First-principles data

formula, case, functional, remark, result
zinc-blende silicon carbide, "H–H defect pair (Hᵢ–Hᵢ), 3C polytype, charge 0, Cs symmetry, local vibrational mode: the highest of 5, mainly a stretch of C-H", r²SCAN, -, fraction of the mode's kinetic energy on the defect H atom nearest to C 0.95; fractional contribution to the mode kinetic energy from a C neighbour 1.08 Å away from the H of the defect 0.05; angle relative to ⟨111⟩ at which the defect's hydrogen closest to carbon vibrates 5 deg
"hydroxylated monoclinic HfO2(-111), with 2.3 terminal OH, 2.3 bridging OH and 2.3 H2O per nm²", "C atom (bonded to 3 H and O) of intact adsorbed MeOH, coverage 0.76 per nm²", r2SCAN+rVV10, -, d(C–H) 1.09 Å; d(C–O) 1.43 Å; height relative to the topmost heavy atom of the surface before adsorption 1.5 Å
Al on Si's site with added H near the interface of nitrided SiO2 on the polar faces of 4H-SiC, "0.5 Å from interface 1 into the 4H-SiC, Si-face (0001) 4H-SiC in contact with nitrided SiO₂", TASK, one site in one model; a metastable level in HSE06; the same calculation in HSE06 missed its lab check, (-1/-2) charge transition level above the VBM of 4H-SiC 1.32 eV
amorphous ternary oxide containing gallium and zinc in a mole ratio of 2 to 1, "Ga atom (bonded to 5 O; 3.75 Å from the defect) at an O vacancy holding two H (charge 0; as two H on metals; the missing O was bonded to 2 Ga and 1 Zn; nearest metals Ga at 1.7 Å, Ga at 1.9 Å, Zn at 2.0 Å, Zn at 3.0 Å and Ga at 3.1 Å)", HSE06 on r2SCAN geometries, such values missed their lab check; a learned potential made the glass, ⁷¹Ga quadrupole coupling constant (C_Q) 14.7 MHz
the aqueous cleavage of the Sn-O bond of Sn(CH3)2(OH)-OSn(OH)2CH3 (a cluster model of a tin-oxo resist) by water, "3 further explicit waters, in pure water, hydrolysis", r2SCAN-D4/SMD//B3LYP-D4, "this method missed its lab check; the change with temperature is unreliable; rough, as its top isn't a saddle; the metal has fewer neighbors than in many solids, so may react far more easily than its film; the metal may hold too few waters; ωB97M-V's barriers on metals are below measured ones; forms with a further bridge, which can be much lower, were left out", log10 of the Eyring rate constant per bond (s⁻¹) in pure water at 80 °C 8.8; log10 of the Eyring rate constant per bond (s⁻¹) in pure water at 160 °C 8.0
hexagonal gallium nitride, "Ca–Sc defect pair (Ca_Ga–Sc_Ga), charge +1, spin 1, about Cs symmetry, nucleus: Ga with 4 N at 1.91 to 1.99 Å, 1.99 Å from the atom with the most spin, mean of 2 alike", PBEsol on HSE06 geometries, -, CQ(⁶⁹Ga) 16.1 MHz; net unpaired spin inside the atomic Voronoi polyhedron 0.000 electrons
amorphous Ga-Zn oxide (Ga:Zn = 5:1), "O atom (bonded to 2 Ga and 1 Zn at 1.83 to 2.00 Å) (the lower in coupling of 2 such), defect-free, quenched sample 5", r2SCAN with semicore states, such values missed their lab check; a learned potential made the glass, ¹⁷O quadrupole coupling constant (C_Q) -5.34 MHz
the aqueous cleavage of the Zr-O bond of Zr(OH)3-OZr(OH)3 (a cluster model of ZrO2) by F⁻, "4 further explicit waters, etchant at 1 mol/L, a path on which the metal first binds the new group", ωB97M-V/SMD//B3LYP-D4, "this method missed its lab check; includes the metal's uptake of water; the metal may hold too few waters; forms with a further bridge, which can be much lower, were left out", "Gibbs energy change ΔG for forming the prereaction complex from the separated reactants at 25 °C -77.6 kJ/mol; first transition-state free energy referenced to the reactants at infinite separation (zirconium–fluorine bond formation, 25 °C) -51.5 kJ/mol; ΔG(separated reactants → intermediate) at 25 °C, with the bond still intact and a new ligand other than water on the metal -119.7 kJ/mol; Gibbs free energy change ΔG on going from the separated reactants to the second TS (Zr–O scission) at 25 °C -67.6 kJ/mol; product-complex free energy at 25 °C, referenced to the free reactants -95.2 kJ/mol"
amorphous ternary oxide containing gallium and zinc in a mole ratio of 1 to 1, "O atom (neighbours Ga at 1.84 Å (which has 4 O), Zn at 1.93 Å (4 O), Zn at 2.12 Å (4 O), Zn at 2.20 Å (4 O)), melt-quench model no. 8, without defects", r²SCAN, not checked against measurements; a learned potential made the glass, initial-state ΔBE(O 1s) vs. the O mean in the defect-free film 0.35 eV
amorphous oxide with a metal composition of In:Ga:Zn = 1:3:6, "O atom (bonded to 1 Ga and 3 Zn; 2.74 Å from the defect) at an O vacancy with one H 2.9 Å away (charge -1; as H on metal; the missing O was bonded to 1 Ga and 2 Zn; the metals nearest to the vacant site are Ga at 1.5 Å, Zn at 1.7 Å, Zn at 1.8 Å, Zn at 2.7 Å and Ga at 3.3 Å)", LAK on r2SCAN geometries, "such values missed their lab check; a learned potential made the glass; metals trap two of the electrons, and in HSE06 such forms are almost never as stable as charge +1", ¹⁷O quadrupole coupling constant (C_Q) 2.13 MHz
rhombohedral perovskite LAO, "Hf–Mg defect pair (Hf_Al–Mg_Al), charge 0, atom: O with 1 Mg at 1.95 Å, 1 Hf at 1.98 Å and 4 La at 2.40 to 3.11 Å, 1.9 Å from the defect", r²SCAN, -, ground-state Bader charge of O -1.39 e; shift in the QTAIM atomic charge of O from its value in the defect-free crystal 0.16 e
amorphous ternary oxide containing indium and zinc in a mole ratio of 2 to 1, "In atom (bonded to 5 O; 3.30 Å from the defect) at an O vacancy holding two H (charge +2; as one H on metal and a hydroxyl; the missing O was bonded to 1 In and 2 Zn; nearest metals Zn at 1.7 Å, In at 2.1 Å, Zn at 2.5 Å, In at 3.4 Å and In at 3.5 Å)", r²SCAN, "not checked against measurements; a learned potential made the glass; without the cell's charged background, about 0.2 eV higher per unit of positive charge; with the core hole its sign may differ", initial-state ΔBE(In 1s) vs. the In mean in the defect-free film 0.24 eV; initial-state chemical shift of the In 1s XPS binding energy from the same atom's defect-free value -0.12 eV